Relaxed structures from a DFT study of a Si dangling bond (backed by three Si) near the interface of HfO2 on Si(001)

They can include metastable forms and reference structures, such as a clean host or a free molecule. Learned potentials proposed many of the starting structures, and made any amorphous part.

A reaction's end (H5Hf39O90Si104, charge -1), relaxed in r2SCAN:
238
Lattice="10.8885 0 0 0 10.8885 0 -0.3885 -0.5417 31.6355" pbc="T T T"
O 1.239 4.179 0.24
O 1.352 9.39 0.169
Si 5.221 10.613 0.245
Si 7.587 8.348 0.332
Si 0.162 10.503 0.406
Si 2.423 3.081 0.547
H 5.988 0.934 0.66
Si 5.838 4.979 0.735
Si 0.031 5.223 0.656
Si 2.418 8.273 0.723
Si 7.478 3.228 0.761
Si 9.3 9.465 1.643
Si 1.235 1.34 1.69
Si 3.974 4.12 1.938
Si 9.344 4.064 1.91
Si 6.687 6.808 1.902
Si 3.944 9.561 1.927
Si 1.175 6.783 1.982
Si 7.087 1.895 2.542
Si 2.548 0.062 3.197
Si 10.737 2.628 3.154
Si 5.298 8.156 3.239
Si 10.621 8.171 3.185
Si 8.095 10.826 3.169
Si 2.609 5.469 3.285
Si 8.056 5.488 3.29
Si 5.155 2.743 3.399
Si 1.203 4.04 4.54
Si 1.155 9.55 4.524
Si 9.388 1.309 4.563
Si 6.618 4.118 4.605
Si 3.926 6.843 4.645
Si 6.679 9.534 4.553
Si 3.845 1.346 4.684
Si 9.374 6.836 4.655
Si 5.301 -0.008 5.936
Si 8.009 2.706 5.878
Si 10.755 5.428 5.928
Si 2.519 8.202 5.918
Si 10.76 0.012 5.959
Si 2.525 2.743 5.995
Si 5.3 5.508 5.998
Si 8.006 8.204 5.969
Si 1.19 1.373 7.341
Si 6.657 1.371 7.295
Si 3.924 4.11 7.323
Si 9.361 4.069 7.265
Si 1.206 6.803 7.306
Si 6.652 6.863 7.339
Si 3.915 9.531 7.282
Si 9.379 9.549 7.321
Si 2.575 0.013 8.645
Si 8.027 5.458 8.623
Si 8.001 0.009 8.679
Si 5.287 2.723 8.661
Si 10.709 2.738 8.664
Si 2.565 5.455 8.692
Si 5.263 8.185 8.672
Si 10.721 8.161 8.667
Si 3.908 1.358 10.024
Si 9.364 1.384 10.026
Si 1.185 4.079 10.041
Si 6.669 4.114 9.981
Si 3.94 6.811 10.049
Si 9.365 6.786 10.03
Si 1.224 9.531 9.996
Si 6.61 9.538 10.038
Si -0.124 0.021 11.342
Si 5.241 0.005 11.4
Si 2.548 2.707 11.4
Si 8.02 2.78 11.355
Si 5.311 5.425 11.383
Si 10.727 5.439 11.415
Si 7.95 8.118 11.365
Si 2.567 8.181 11.377
Si 6.59 1.462 12.647
Si 9.36 9.522 12.592
Si 3.942 4.06 12.733
Si 1.247 6.797 12.735
Si 1.198 1.352 12.799
Si 9.37 4.085 12.803
Si 6.629 6.754 12.812
Si 3.889 9.515 12.796
Si 7.994 0.071 13.818
Si 10.69 8.17 13.964
Si 5.272 2.721 14.147
Si 2.651 5.438 14.105
Si 5.221 8.106 14.147
Si 2.544 -0.006 14.197
Si -0.124 2.749 14.179
Si 7.999 5.391 14.213
Si 6.687 9.614 15.153
Si 9.244 1.342 15.314
Si 9.475 6.782 15.418
Si 1.122 9.439 15.433
Si 1.317 4.111 15.526
Si 3.964 1.321 15.572
Si 6.6 4.041 15.616
Si 3.927 6.745 15.65
Si 8.11 8.352 16.431
Si 10.325 -0.277 16.558
Si 0.344 5.884 16.728
Si 1.986 7.641 16.666
Si 5.553 -0.004 16.751
Si 7.68 2.306 16.8
Si 2.914 2.975 16.899
Si 5.147 5.215 17.109
O 9.176 9.494 17.2
O 6.633 1.12 17.338
O 6.972 7.655 17.321
O 4.034 4.03 17.582
O 10.583 0.429 18.024
H 8.372 2.851 17.994
O 5.001 9.891 17.955
H 2.158 8.078 18.069
O -0.008 5.428 18.238
O 2.359 2.333 18.299
O 5.742 5.76 18.537
Hf 5.976 7.993 19.035
Hf 9.226 10.218 19.307
O 7.724 8.963 19.401
Hf 0.992 1.389 19.455
O 1.667 10.285 19.527
O 3.907 7.874 19.568
Hf 3.671 9.983 19.691
O 10.57 2.83 19.771
O 8.574 6.135 19.84
O 8.077 0.882 19.873
O 4.316 1.049 19.921
O 5.967 2.998 20.018
Hf 10.113 4.847 19.969
Hf 3.929 3.158 20.182
O 10.116 8.729 20.301
Hf 6.827 4.945 20.434
O 2.475 4.546 20.472
O 8.499 3.759 20.643
O 5.492 9.714 20.602
O 6.519 7.121 20.748
O 10.482 0.367 20.777
Hf 6.235 0.894 20.758
O 4.812 5.046 21.036
O 2.075 1.955 21.062
Hf 3.33 6.598 21.127
Hf 8.387 7.833 21.175
Hf 9.203 1.996 21.373
O 0.351 5.261 21.541
Hf 0.856 9.564 21.466
O 1.518 7.63 21.565
O 2.948 10.051 21.619
O 7.638 9.865 21.878
O 7.309 1.921 22.172
O 4.036 2.869 22.218
Hf 1.667 3.794 22.281
O 4.418 7.649 22.311
O 9.147 6.329 22.411
O -0.231 2.814 22.546
O 6.905 4.926 22.477
O 5.243 0.455 22.621
Hf 3.199 0.854 22.727
Hf 5.707 9.087 22.736
O 3.033 5.417 22.924
O 10.191 8.72 22.857
Hf 0.17 6.745 23
O 1.065 -0.253 23.238
Hf 5.019 4.511 23.206
O 7.424 7.937 23.242
O 9.211 0.755 23.403
O 2.039 2.244 23.673
Hf 8.619 9.733 23.719
Hf 7.851 5.974 24.017
Hf 0.204 1.471 24.079
Hf 6.793 1.466 24.091
O 0.866 5.017 24.059
O 1.646 7.7 24.326
O 5.986 3.22 24.36
O 6.662 10.329 24.408
O 3.297 -0.268 24.459
O 5.749 5.96 24.498
O 4.974 8.554 24.723
O 9.944 6.631 24.838
Hf 2.62 5.965 24.958
O 3.678 4.216 25.081
O 8.555 4.392 25.234
Hf 1.63 9.555 25.232
O 0.251 2.849 25.531
O 5.129 1.309 25.566
O 8.818 9.587 25.709
O 0.72 0.395 25.774
O 7.987 1.481 25.775
Hf 10.536 4.794 25.785
O 7.666 7.017 25.829
Hf 4.766 10.241 25.86
Hf 5.689 7.226 26.077
Hf 4.388 2.959 26.399
O 3.697 6.785 26.471
O 1.433 5.661 26.562
Hf 9.419 7.746 26.574
O 0.318 8.726 26.672
O 3.027 9.428 26.71
Hf 7.833 3.238 26.875
O 5.971 4.11 26.893
O 6.192 9.132 27.043
Hf 7.999 -0.194 27.329
O 2.515 2.663 27.332
Hf 0.484 1.807 27.35
O 9.813 3.376 27.368
O 9.906 5.978 27.526
O 4.47 0.257 27.877
O 9.8 0.488 27.855
O 7.075 1.628 28.034
O 6.15 6.651 28.087
Hf 2.455 6.671 28.158
O 8.911 8.884 28.212
O 1.424 0.191 28.503
O 3.733 5.212 28.654
Hf -0.097 9.706 28.698
Hf 3.066 9.876 28.743
O 4.738 2.883 28.757
O 7.851 4.253 28.764
Hf 5.888 4.814 28.89
Hf 10.162 4.622 29.041
O 4.204 8.196 29.042
O 1.563 8.433 28.971
O 0.56 2.946 29.099
Hf 2.536 3.578 29.16
O 1.271 5.346 29.184
Hf 6.224 8.386 29.156
O 6.865 10.341 29.185
Hf 5.606 1.087 29.26
O 4.197 -0.293 30.435
O 7.439 7.319 30.438
O 10.221 10.265 30.518
O 2.816 2.394 30.757
O 5.369 4.841 30.799
O 9.828 5.161 30.912
H 6.95 2.056 30.958
H 2.698 7.066 31.201
O 5.939 8.891 31.475

A reaction's end (H5Hf39O90Si104, charge -1), relaxed in r2SCAN:
238
Lattice="10.8885 0 0 0 10.8885 0 -0.3885 -0.5417 31.6355" pbc="T T T"
O 1.397 4.284 0.151
O 1.318 9.32 0.171
Si 7.629 8.344 0.377
Si 0.172 10.48 0.412
Si 5.329 10.657 0.421
H 10.051 2.49 0.517
Si 2.459 3.07 0.506
Si 0.055 5.145 0.611
Si 7.323 3.173 0.675
Si 5.795 5.004 0.731
Si 2.363 8.177 0.707
Si 9.481 3.595 1.5
Si 1.256 1.315 1.652
Si 9.321 9.467 1.675
Si 6.497 1.31 1.814
Si 3.977 4.096 1.943
Si 6.745 6.763 1.923
Si 3.922 9.449 1.882
Si 1.105 6.715 1.995
Si 2.577 0.009 3.149
Si 8.012 -0.02 3.083
Si 8.191 5.339 3.134
Si 10.775 2.578 3.151
Si 5.308 8.1 3.216
Si 10.603 8.138 3.208
Si 5.234 2.653 3.287
Si 2.579 5.428 3.281
Si 9.369 1.294 4.522
Si 1.182 4.016 4.546
Si 6.689 4.087 4.505
Si 1.162 9.519 4.494
Si 6.672 9.513 4.514
Si 3.881 1.309 4.62
Si 3.926 6.791 4.612
Si 9.333 6.752 4.604
Si 10.703 -0.051 5.909
Si 5.301 -0.045 5.91
Si 2.528 2.687 5.948
Si 8.014 2.691 5.874
Si 5.297 5.389 5.914
Si 10.744 5.412 5.915
Si 2.526 8.164 5.899
Si 7.996 8.152 5.921
Si 1.164 1.321 7.278
Si 6.656 1.332 7.269
Si 3.917 4.048 7.292
Si 9.373 4.045 7.251
Si 1.205 6.773 7.289
Si 6.635 6.785 7.266
Si 3.915 9.495 7.258
Si 9.354 9.49 7.299
Si 2.555 -0.03 8.607
Si 5.285 2.681 8.643
Si 10.715 2.696 8.636
Si 8.016 5.421 8.596
Si 5.259 8.125 8.626
Si 8 -0.029 8.658
Si 2.564 5.414 8.665
Si 10.716 8.125 8.651
Si 3.893 1.318 9.994
Si 9.366 1.348 10.006
Si 1.186 4.042 10.02
Si 6.663 4.079 9.965
Si 9.357 6.749 10.009
Si 3.937 6.771 10.025
Si 1.216 9.498 9.979
Si 6.606 9.486 10.002
Si -0.126 -0.01 11.331
Si 8.021 2.747 11.338
Si 7.949 8.085 11.347
Si 5.232 -0.041 11.367
Si 2.548 2.673 11.383
Si 5.309 5.394 11.368
Si 10.726 5.405 11.394
Si 2.566 8.146 11.357
Si 6.585 1.423 12.619
Si 9.357 9.491 12.578
Si 3.94 4.03 12.718
Si 1.243 6.767 12.718
Si 1.199 1.322 12.786
Si 9.369 4.057 12.786
Si 6.627 6.727 12.798
Si 3.886 9.482 12.78
Si 7.991 0.042 13.804
Si 10.691 8.146 13.954
Si 5.274 2.692 14.127
Si 2.649 5.411 14.09
Si 5.223 8.082 14.136
Si 2.547 -0.033 14.187
Si -0.123 2.724 14.163
Si 8 5.368 14.2
Si 6.686 9.591 15.15
Si 9.244 1.317 15.299
Si 9.472 6.764 15.411
Si 1.122 9.418 15.428
Si 1.314 4.09 15.514
Si 3.966 1.301 15.563
Si 6.597 4.021 15.604
Si 3.926 6.721 15.635
Si 8.117 8.341 16.434
Si 10.33 10.6 16.56
Si 5.557 -0.018 16.749
Si 0.341 5.864 16.719
Si 1.988 7.617 16.658
Si 7.686 2.291 16.784
Si 2.914 2.959 16.889
Si 5.145 5.202 17.105
O 9.182 9.484 17.202
O 6.642 1.104 17.327
O 6.984 7.648 17.331
O 4.032 4.016 17.569
O 10.589 0.426 18.023
H 8.384 2.836 17.975
O 5.008 9.89 17.964
H 2.172 8.048 18.062
O -0.013 5.418 18.232
O 2.345 2.318 18.281
O 5.733 5.757 18.533
Hf 5.975 8.002 19.034
Hf 9.227 10.235 19.312
O 7.716 8.987 19.406
Hf 0.996 1.402 19.465
O 1.675 10.299 19.545
O 3.91 7.894 19.581
Hf 3.681 10.006 19.71
O 10.575 2.844 19.784
O 8.085 0.904 19.884
O 4.335 1.068 19.928
O 8.58 6.153 19.85
O 5.978 3.018 20.039
Hf 10.117 4.864 19.977
Hf 3.944 3.175 20.216
O 10.111 8.75 20.314
O 2.483 4.565 20.486
Hf 6.833 4.96 20.45
O 5.491 9.732 20.626
O 8.508 3.78 20.665
O 6.518 7.13 20.743
O 10.486 0.383 20.785
Hf 6.25 0.898 20.782
O 2.088 1.976 21.069
O 4.818 5.066 21.056
Hf 3.342 6.626 21.145
Hf 8.378 7.858 21.178
Hf 9.213 2.013 21.391
O 0.351 5.29 21.548
Hf 0.863 9.59 21.485
O 1.526 7.656 21.579
O 2.957 10.076 21.638
O 7.63 9.909 21.887
O 7.316 1.941 22.192
O 4.046 2.891 22.244
Hf 1.667 3.822 22.291
O 4.427 7.677 22.335
O 9.146 6.367 22.42
O 6.907 4.957 22.496
O 5.242 0.479 22.647
O -0.221 2.838 22.561
Hf 3.196 0.875 22.756
Hf 5.701 9.129 22.77
O 3.039 5.444 22.939
O 10.2 8.756 22.866
Hf 0.17 6.779 23.009
Hf 5.024 4.543 23.233
O 7.421 7.976 23.244
O 1.089 -0.216 23.254
O 9.234 0.78 23.403
O 2.044 2.278 23.687
Hf 8.627 9.769 23.726
Hf 7.848 6.018 24.028
Hf 0.216 1.497 24.101
Hf 6.793 1.501 24.111
O 0.87 5.053 24.064
O 1.651 7.745 24.343
O 5.994 3.258 24.391
O 6.683 10.367 24.429
O 3.31 -0.23 24.503
O 5.742 6.008 24.517
O 9.943 6.669 24.842
O 4.973 8.611 24.762
Hf 2.627 6.005 24.963
O 3.68 4.256 25.109
O 8.556 4.432 25.226
Hf 1.664 9.586 25.282
O 5.141 1.355 25.618
O 0.269 2.878 25.551
O 8.863 9.631 25.713
O 0.732 0.415 25.797
O 8.005 1.528 25.773
Hf 10.53 4.821 25.783
O 7.664 7.065 25.839
Hf 4.778 10.292 25.922
Hf 5.689 7.274 26.106
Hf 4.392 3.011 26.443
O 3.68 6.848 26.488
O 1.422 5.695 26.553
Hf 9.422 7.786 26.581
O 0.354 8.723 26.72
O 3.051 9.502 26.793
Hf 7.817 3.293 26.873
O 5.965 4.197 26.901
O 6.227 9.204 27.059
Hf 8.018 -0.134 27.334
Hf 0.493 1.839 27.377
O 2.518 2.714 27.369
O 9.795 3.398 27.364
O 9.896 6.007 27.514
O 9.826 0.514 27.872
O 4.493 0.323 27.958
O 7.101 1.694 28.031
Hf 2.385 6.695 28.142
O 6.138 6.732 28.112
O 8.912 8.914 28.22
O 1.444 0.234 28.549
O 3.7 5.278 28.666
Hf -0.06 9.733 28.704
O 4.761 2.956 28.758
O 7.844 4.324 28.763
Hf 3.128 9.948 28.845
Hf 5.875 4.893 28.903
Hf 10.118 4.649 29.033
O 1.634 8.48 29.006
O 0.544 2.986 29.105
O 6.929 -0.455 29.201
Hf 2.515 3.63 29.193
O 1.226 5.387 29.164
O 4.33 8.378 29.188
Hf 6.329 8.471 29.201
Hf 5.648 1.171 29.309
O 7.473 7.331 30.475
O 10.235 10.232 30.52
O 4.398 -0.109 30.621
O 2.851 2.361 30.716
H 6.989 2.262 30.805
O 5.324 4.898 30.803
O 9.84 5.179 30.908
H 2.624 6.958 31.182
O 6.061 8.973 31.547

A reaction's end (H5Hf39O90Si104, charge -1), relaxed in r2SCAN:
238
Lattice="10.8885 0 0 0 10.8885 0 -0.3885 -0.5417 31.6355" pbc="T T T"
O 1.255 9.289 0.165
O 1.137 4.106 0.253
Si 7.321 3.039 0.382
Si 7.583 8.338 0.375
Si 0.127 10.461 0.398
Si 5.315 10.678 0.447
Si 2.383 3.067 0.521
Si 5.8 4.901 0.669
Si 10.807 5.14 0.651
Si 2.327 8.166 0.688
Si 1.207 1.293 1.657
Si 9.136 3.92 1.748
Si 9.271 9.46 1.668
Si 6.491 1.355 1.799
Si 3.937 4.098 1.915
Si 6.638 6.735 1.867
Si 3.868 9.455 1.867
Si 1.081 6.694 1.976
Si 7.947 -0.029 3.071
Si 10.633 2.595 3.054
Si 2.506 -0.013 3.161
Si 8.015 5.397 3.217
Si 5.238 8.082 3.201
Si 10.573 8.127 3.179
Si 5.165 2.626 3.255
Si 2.541 5.409 3.27
Si 9.311 1.282 4.495
Si 1.115 3.979 4.484
Si 6.585 4.031 4.533
Si 1.108 9.495 4.498
Si 6.617 9.49 4.492
Si 3.826 1.294 4.609
Si 3.871 6.776 4.61
Si 9.322 6.752 4.602
Si 5.249 -0.066 5.893
Si 10.653 -0.055 5.892
Si 2.46 2.668 5.919
Si 7.965 2.664 5.872
Si 5.236 5.385 5.926
Si 10.71 5.375 5.895
Si 2.478 8.147 5.9
Si 7.942 8.133 5.902
Si 9.327 4.027 7.241
Si 1.117 1.306 7.269
Si 6.605 1.306 7.26
Si 3.854 4.027 7.278
Si 1.161 6.747 7.278
Si 6.594 6.771 7.265
Si 3.872 9.48 7.253
Si 9.308 9.474 7.278
Si 2.515 -0.04 8.599
Si 7.956 -0.05 8.648
Si 5.238 2.666 8.628
Si 10.673 2.683 8.627
Si 7.979 5.408 8.59
Si 5.22 8.115 8.622
Si 10.675 8.11 8.634
Si 2.523 5.399 8.66
Si 3.856 1.304 9.988
Si 9.329 1.33 9.993
Si 1.148 4.026 10.014
Si 6.623 4.063 9.951
Si 9.323 6.737 10.001
Si 3.902 6.757 10.018
Si 1.18 9.482 9.966
Si 6.57 9.472 10
Si 10.732 -0.023 11.321
Si 7.988 2.735 11.325
Si 2.536 8.137 11.348
Si 7.92 8.075 11.343
Si 5.202 -0.05 11.363
Si 2.517 2.663 11.377
Si 5.279 5.383 11.36
Si 10.695 5.397 11.387
Si 6.56 1.413 12.614
Si 9.331 9.48 12.574
Si 3.913 4.019 12.711
Si 1.217 6.758 12.711
Si 1.172 1.309 12.778
Si 9.34 4.046 12.777
Si 6.601 6.716 12.792
Si 3.86 9.471 12.774
Si 7.972 0.036 13.801
Si 10.671 8.139 13.951
Si 5.255 2.687 14.121
Si 2.629 5.407 14.082
Si 5.204 8.076 14.132
Si 2.526 -0.041 14.182
Si -0.143 2.717 14.154
Si 7.98 5.363 14.194
Si 6.672 9.583 15.147
Si 9.231 1.31 15.296
Si 9.455 6.757 15.408
Si 1.105 9.41 15.425
Si 1.299 4.084 15.504
Si 3.953 1.294 15.553
Si 6.581 4.018 15.598
Si 3.909 6.714 15.63
Si 8.108 8.341 16.435
Si 10.321 10.598 16.564
Si 5.548 -0.019 16.744
Si 0.329 5.856 16.715
Si 1.974 7.61 16.656
Si 7.676 2.291 16.777
Si 2.905 2.956 16.877
Si 5.136 5.202 17.106
O 9.172 9.483 17.201
O 6.631 1.107 17.319
O 6.974 7.648 17.329
O 4.023 4.011 17.558
O 10.59 0.418 18.026
H 8.376 2.838 17.966
O 5.007 9.892 17.961
H 2.165 8.037 18.061
O -0.016 5.409 18.227
O 2.33 2.309 18.258
O 5.723 5.756 18.532
Hf 5.986 8.004 19.044
Hf 9.233 10.237 19.325
O 7.732 8.979 19.402
Hf 1.007 1.405 19.471
O 1.693 10.305 19.547
O 3.926 7.909 19.586
Hf 3.701 10.021 19.717
O 10.582 2.845 19.785
O 8.096 0.913 19.891
O 4.352 1.084 19.925
O 8.592 6.149 19.854
O 5.999 3.027 20.049
Hf 10.131 4.865 19.986
Hf 3.962 3.189 20.23
O 10.13 8.753 20.317
O 2.508 4.582 20.487
Hf 6.855 4.963 20.469
O 5.519 9.749 20.626
O 8.527 3.784 20.683
O 6.535 7.13 20.749
O 10.501 0.386 20.791
Hf 6.262 0.922 20.791
O 2.108 1.995 21.064
O 4.841 5.077 21.071
Hf 3.369 6.644 21.157
Hf 8.397 7.864 21.187
Hf 9.231 2.014 21.403
Hf 0.885 9.598 21.489
O 0.373 5.299 21.55
O 1.552 7.665 21.579
O 2.979 10.086 21.642
O 7.68 9.897 21.878
O 7.336 1.948 22.212
O 4.068 2.902 22.249
Hf 1.691 3.838 22.296
O 4.453 7.698 22.348
O 9.173 6.374 22.427
O 6.933 4.95 22.516
O -0.197 2.849 22.56
O 5.262 0.483 22.651
Hf 3.218 0.879 22.769
Hf 5.736 9.147 22.78
O 3.061 5.464 22.941
O 10.241 8.764 22.871
Hf 0.199 6.791 23.013
Hf 5.038 4.56 23.244
O 1.123 -0.195 23.252
O 7.452 7.981 23.253
O 9.265 0.791 23.408
O 2.071 2.296 23.688
Hf 8.664 9.777 23.733
Hf 7.884 6.025 24.04
Hf 0.243 1.514 24.102
Hf 6.833 1.508 24.141
O 0.9 5.071 24.072
O 1.679 7.768 24.341
O 5.96 3.248 24.421
O 6.743 10.382 24.404
O 3.346 -0.205 24.52
O 5.782 6.021 24.523
O 5.022 8.645 24.775
O 9.981 6.684 24.853
Hf 2.654 6.036 24.974
O 3.712 4.298 25.104
O 8.597 4.442 25.242
Hf 1.701 9.605 25.29
O 0.302 2.899 25.547
O 5.214 1.337 25.66
O 8.9 9.643 25.723
O 0.769 0.433 25.793
O 8.045 1.548 25.791
Hf -0.313 4.843 25.797
O 7.708 7.076 25.849
Hf 4.795 10.301 25.973
Hf 5.731 7.29 26.106
Hf 4.473 3.039 26.403
O 3.71 6.907 26.475
O 1.467 5.72 26.572
Hf 9.463 7.8 26.596
O 0.395 8.744 26.728
O 3.067 9.547 26.815
Hf 7.882 3.315 26.909
O 6.03 4.212 26.913
O 6.267 9.211 27.071
O 2.604 2.707 27.322
Hf 8.073 -0.122 27.359
Hf 0.562 1.862 27.364
O 9.861 3.423 27.386
O 9.954 6.026 27.538
O 9.885 0.539 27.865
O 4.574 0.314 28.019
O 7.194 1.715 28.078
O 6.17 6.751 28.108
Hf 2.456 6.747 28.16
O 8.973 8.938 28.228
O 1.49 0.269 28.566
O 3.776 5.3 28.592
Hf -0.007 9.754 28.705
O 4.814 2.959 28.767
O 7.894 4.369 28.761
Hf 5.93 4.912 28.918
Hf 3.176 10.012 28.886
O 1.664 8.519 29.031
O 0.669 3.029 29.06
Hf 2.632 3.648 29.14
Hf 10.21 4.664 29.052
O 6.979 -0.459 29.222
O 1.319 5.417 29.202
O 4.312 8.358 29.161
Hf 6.309 8.486 29.196
Hf 5.777 1.219 29.384
H 9.711 2.246 30.125
H 9.002 2.472 30.221
O 7.434 7.329 30.475
O 10.231 10.277 30.513
O 4.392 -0.101 30.639
O 2.804 2.451 30.744
O 5.26 4.941 30.79
O 9.826 5.205 30.909
H 2.601 6.957 31.168
O 6.025 8.972 31.565

A reaction's end (H5Hf39O90Si104, charge -1), relaxed in r2SCAN:
238
Lattice="10.8885 0 0 0 10.8885 0 -0.3885 -0.5417 31.6355" pbc="T T T"
O 1.291 9.315 0.15
O 1.123 4.128 0.269
Si 7.642 8.418 0.401
Si 0.129 10.454 0.406
Si 5.328 10.708 0.426
Si 2.303 3.033 0.566
Si 6.093 5.068 0.636
Si 7.482 3.141 0.741
Si 10.82 5.188 0.661
Si 2.363 8.206 0.708
H 4.614 4.671 1.11
Si 1.183 1.276 1.687
Si 9.304 9.49 1.721
Si 6.504 1.333 1.846
Si 3.895 9.502 1.884
Si 9.286 4.03 1.968
Si 1.092 6.747 1.983
Si 6.725 6.85 1.951
Si 3.634 3.866 2.251
Si 7.984 -0.009 3.123
Si 2.531 0.018 3.185
Si 10.71 2.595 3.167
Si 5.234 8.129 3.24
Si 10.596 8.156 3.22
Si 5.236 2.631 3.345
Si 8.044 5.485 3.33
Si 2.484 5.486 3.377
Si 1.136 9.524 4.536
Si 6.637 9.513 4.54
Si 9.324 1.308 4.563
Si 1.138 4.007 4.587
Si 6.62 4.083 4.609
Si 3.848 1.308 4.657
Si 3.885 6.822 4.67
Si 9.361 6.817 4.698
Si 5.264 -0.063 5.935
Si 10.674 -0.033 5.934
Si 7.981 2.689 5.923
Si 2.491 8.176 5.946
Si 2.506 2.699 5.962
Si 5.239 5.42 5.977
Si 10.699 5.403 5.971
Si 7.957 8.175 5.956
Si 1.144 1.334 7.302
Si 6.615 1.325 7.297
Si 9.324 4.048 7.304
Si 3.874 4.052 7.334
Si 1.178 6.772 7.325
Si 6.611 6.801 7.306
Si 3.884 9.495 7.303
Si 9.327 9.506 7.326
Si 2.526 -0.019 8.629
Si 7.986 5.431 8.629
Si 7.967 -0.021 8.677
Si 5.256 2.685 8.661
Si 10.691 2.7 8.655
Si 2.54 5.423 8.694
Si 5.23 8.136 8.655
Si 10.685 8.126 8.664
Si 3.865 1.326 10.013
Si 9.341 1.352 10.02
Si 1.162 4.046 10.04
Si 6.634 4.084 9.984
Si 9.334 6.756 10.033
Si 1.19 9.498 9.992
Si 6.583 9.493 10.026
Si 3.916 6.777 10.051
Si 10.741 -0.005 11.334
Si 8 2.755 11.342
Si 5.21 -0.032 11.375
Si 2.525 2.68 11.392
Si 5.283 5.395 11.382
Si 10.706 5.415 11.404
Si 7.931 8.092 11.358
Si 2.546 8.152 11.365
Si 6.565 1.431 12.623
Si 9.342 9.495 12.585
Si 3.922 4.027 12.73
Si 1.235 6.766 12.729
Si 1.179 1.325 12.793
Si 9.354 4.061 12.793
Si 6.611 6.729 12.803
Si 3.87 9.487 12.787
Si 7.978 0.051 13.791
Si 10.679 8.145 13.94
Si 5.259 2.692 14.127
Si 2.642 5.412 14.092
Si 5.21 8.086 14.133
Si 2.53 -0.026 14.184
Si -0.134 2.728 14.166
Si 7.989 5.373 14.197
Si 6.677 9.6 15.138
Si 9.227 1.321 15.293
Si 9.469 6.766 15.401
Si 1.11 9.417 15.412
Si 1.309 4.095 15.518
Si 3.955 1.301 15.564
Si 6.588 4.02 15.595
Si 3.921 6.722 15.636
Si 8.118 8.35 16.406
Si 10.328 -0.282 16.535
Si 1.98 7.623 16.644
Si 5.553 -0.015 16.737
Si 0.338 5.874 16.706
Si 7.672 2.291 16.774
Si 2.918 2.969 16.887
Si 5.149 5.202 17.092
O 9.18 9.492 17.192
O 6.626 1.109 17.337
O 6.995 7.651 17.318
O 4.04 4.018 17.593
O 10.605 0.423 18.008
H 8.372 2.841 17.963
H 2.163 8.067 18.046
O 5.014 9.884 17.962
O -0.009 5.423 18.226
O 2.372 2.336 18.303
O 5.754 5.755 18.523
Hf 5.987 8.002 19.006
Hf 9.241 10.222 19.287
Hf 1.003 1.389 19.441
O 7.728 8.978 19.399
O 1.684 10.291 19.538
O 3.92 7.887 19.574
Hf 3.688 9.993 19.689
O 10.591 2.838 19.78
O 8.593 6.152 19.845
O 8.099 0.892 19.862
O 4.327 1.062 19.921
O 5.975 3.009 20.014
Hf 10.133 4.861 19.96
Hf 3.935 3.17 20.155
O 10.127 8.742 20.302
Hf 6.838 4.963 20.409
O 2.488 4.563 20.474
O 8.512 3.775 20.626
O 5.501 9.737 20.614
Hf 6.256 0.914 20.739
O 6.527 7.132 20.727
O 10.498 0.375 20.774
O 4.827 5.061 21.029
O 2.089 1.967 21.059
Hf 3.356 6.618 21.126
Hf 8.392 7.845 21.158
Hf 9.229 2.012 21.355
O 0.363 5.275 21.545
Hf 0.872 9.582 21.471
O 1.539 7.647 21.577
O 2.965 10.073 21.629
O 7.649 9.888 21.878
O 7.333 1.942 22.148
O 4.047 2.892 22.212
Hf 1.685 3.806 22.273
O 4.44 7.67 22.32
O 9.165 6.356 22.417
O 6.92 4.969 22.462
O 5.268 0.488 22.626
O -0.211 2.822 22.554
Hf 3.221 0.881 22.72
Hf 5.719 9.121 22.726
O 3.061 5.432 22.93
O 10.212 8.738 22.858
Hf 0.189 6.766 22.998
Hf 5.047 4.524 23.193
O 7.429 7.959 23.237
O 1.083 -0.246 23.261
O 9.223 0.775 23.403
O 2.056 2.257 23.674
Hf 8.641 9.75 23.707
Hf 7.859 6.006 24.003
Hf 0.225 1.481 24.084
Hf 6.825 1.484 24.058
O 0.896 5.041 24.062
O 6.056 3.25 24.331
O 1.676 7.724 24.35
O 6.686 10.353 24.414
O 3.324 -0.237 24.478
O 5.744 5.99 24.505
O 4.977 8.6 24.738
O 9.968 6.656 24.839
Hf 2.657 5.984 24.947
O 3.697 4.217 25.092
O 8.582 4.419 25.206
Hf 1.685 9.583 25.256
O 0.283 2.862 25.54
O 5.153 1.358 25.566
O 8.882 9.615 25.699
O 0.757 0.407 25.796
O 8.018 1.497 25.76
Hf 10.553 4.808 25.769
O 7.68 7.048 25.824
Hf 4.813 10.291 25.872
Hf 5.704 7.277 26.07
Hf 4.378 2.971 26.425
O 3.704 6.819 26.495
O 1.453 5.656 26.552
Hf 9.44 7.773 26.565
O 0.372 8.718 26.723
Hf 7.835 3.271 26.822
O 3.086 9.496 26.772
O 5.962 4.143 26.861
O 6.259 9.221 27.034
Hf 8.033 -0.141 27.306
Hf 0.505 1.826 27.365
O 2.529 2.692 27.373
O 9.811 3.375 27.356
O 9.929 5.994 27.509
O 4.517 0.347 27.925
O 9.847 0.492 27.864
O 7.122 1.697 28.019
Hf 2.377 6.669 28.127
O 6.168 6.747 28.082
O 8.919 8.896 28.211
O 1.461 0.22 28.562
O 7.865 4.331 28.695
O 3.71 5.291 28.717
Hf -0.047 9.721 28.701
O 4.759 2.959 28.803
Hf 5.905 4.899 28.812
Hf 3.155 9.932 28.798
Hf 10.114 4.625 29.022
O 1.671 8.463 28.991
O 0.556 2.972 29.108
O 6.956 -0.448 29.194
Hf 2.525 3.628 29.194
O 1.229 5.369 29.188
O 4.403 8.43 29.214
Hf 6.392 8.479 29.181
Hf 5.663 1.166 29.28
O 7.526 7.407 30.509
O 10.205 10.234 30.515
O 4.417 -0.041 30.625
O 5.598 4.985 30.745
O 2.802 2.509 30.832
H 7.311 2.264 30.895
O 9.751 5.115 30.907
H 2.634 6.981 31.192
O 6.065 9.023 31.579
